## electron-induced dipolar dissociation of gaseous RhCl(OH) into Cl⁻ and Rh(OH)⁺
PBE0-D3(BJ)//ωB97X-D3(BJ) results
remark: not checked against measurements; a ground state's spin is unsure
thermodynamic threshold (T = 0 K): 8.34 eV

## the gas-phase dissociative electron attachment e⁻ + ReCl2 → ReCl⁻ + Cl
B2GP-PLYP-D3(BJ)//ωB97X-D3(BJ) results
remark: not checked against measurements
thermodynamic threshold (T = 0 K): 2.84 eV